First-principles data

the gas-phase protonolysis V(N(CH3)2)4 + N2H4 → V(N(CH3)2)3(NH2NH) + HN(CH3)2 was studied in transition-state theory with Eckart tunneling on ωB97M-V//ωB97X-D3(BJ) (remark: this method missed its lab check on rates; part of the path wasn't followed, so the barrier may be higher), where its log10 per-collision reaction probability (HPL, 100 °C) equals -14.1, its log10 per-collision reaction probability (HPL, 200 °C) equals -12.3, its log10 per-collision reaction probability (HPL, 300 °C) equals -11.1 and its log10 per-collision reaction probability (HPL, 400 °C) equals -10.2.